DFT results

(2×1)-reconstructed Si0.5Ge0.5(100) with each dimer atom capped by one H, full inhibitor layer of aniline (bound by aniline → C6H6N* + H*, opening a bond of the surface), 1.22 nm² supercell, coverage of 3.3 molecules/nm²; r2SCAN+rVV10 (remark: this layer may not form); highest occupied Kohn-Sham eigenvalue of the slab, measured from the vacuum level: -4.85 eV; vacuum-referenced conduction band minimum (CBM) of the slab: -3.19 eV